hybrid DFT (HSE06) predicts that the WRu₂Si(110) surface (No. 123) (t_film = 4.0 Å) has a DOS within ~0.2 eV of EF of 0.826 states/eV per atom. DFT (PBEsol) predicts that the Pt₅Ni(010) surface (No. 65) (t_film = 17.4 Å) has a DOS within ~0.2 eV of EF of 1.629 states/eV per atom, a spin polarization near EF of -29.29 % and a maximum local spin moment of 0.778 μ_B. r²SCAN+rVV10 predicts that NbW₂ (No. 65) has a DOS within ~0.2 eV of EF of 0.417 states/eV per atom. r²SCAN+rVV10 gives the (010) surface of La3Co2Ni4 (C2/m) (5.9 Å film) a DOS within ~0.2 eV of EF of 0.526 states/eV per atom, a spin polarization near EF of -30.05 % and a maximum local spin moment of 1.769 μ_B.